Simulation summary

formula, case, functional, remark, activation barrier from reactants adsorbed at infinite separation [eV]
reaction Ru(CH3)Cp(CO)2* + H* → Ru(CH3)(CO)2* + CpH* on Ru(0001) precovered with 10.1 H per nm², 1.59 nm² surface supercell, r2SCAN+rVV10//rev-vdW-DF2, "the same calculation in rev-vdW-DF2 missed its lab check on clean surfaces' barriers; the layer rearranges into a higher form than its reference, and a lower one may exist; the search may have missed a lower arrangement of the layer; the path may rise further; only an estimate, as no saddle converged", 3.02
reaction CHCHCHCHCHCHO* + O* → CHCHCCHCHCHO* + OH* on the Rh(100) surface, -, rev-vdW-DF2, this method missed its lab check, 1.55
reaction Mo(CH2CHCH2)Cp(CO)2* + O* → Mo(cyclo[CCHCHCHCH])(CH2CHCH2)(CO)2* + OH* on Mo(321) precovered with 10.8 O per nm², 1.67 nm² surface supercell, RPBE//rev-vdW-DF2, an adsorbed state may be short-lived; it may split as it lands, 2.50
"surface step AlH3* + CuI* → AlH3I* + Cu* on the Al/Cu-terminated (001) surface of η2-CuAl, indexed with b < c < a", -, rev-vdW-DF2, this method missed its lab check, 0.73
the reaction Si2H6* + Cl* → SiH3SiH2* + HCl* on Si-terminated tetragonal WSi2(112) precovered with 8.0 Cl per nm², 1.24 nm² cell, RPBE//rev-vdW-DF2, "the surface itself rearranges; the layer rearranges into a lower form than its reference; the layer has a lower arrangement that the search missed; the barrier may be too high, as the path starts above the reactants' lowest state; the layer rearranges into a higher form than its reference, and a lower one may exist; may include a further rebuilding of the surface", 2.94
reaction HfCp2Cl2* + H* → HfCpCl2* + CpH* on Hf/N-terminated HfN(100), -, rev-vdW-DF2, "this method missed its lab check; a lower minimum lies just before the saddle; only an estimate, as no saddle converged", 0.89
the reaction CH3C* + O* → CH2C* + OH* on Ir(100), -, rev-vdW-DF2, this method missed its lab check, 0.92
the reaction CCHCHCHCCHCHC* + O* → CCHCHCCCHCHC* + OH* on Pt(111), -, RPBE//rev-vdW-DF2, -, 0.76